Sr2TiRuO6 (No. 87) by HSE06 -> theoretical electronic band gap 0.4 eV
RbAcTa2O7 (P4/mmm) by HSE06 -> theoretical electronic band gap 3.9 eV
NaAgCdS2 (No. 156) by HSE06 -> theoretical electronic band gap 0.9 eV
Mg5Ga2As6 (Pbam) by HSE06 -> theoretical electronic band gap 0.1 eV